Simulation summary

According to DFT-r2SCAN, Sr2Pd2In (Immm) has a ΔE_f of -0.69 eV/atom.
According to DFT-r2SCAN, Sc4Au3Al (R-3m) has a ΔE_f of -0.77 eV/atom.